First-principles data

crystal  space group  method  V/N [A^3/atom]
Li3ReH6  Fm-3m  SCAN+rVV10  8.6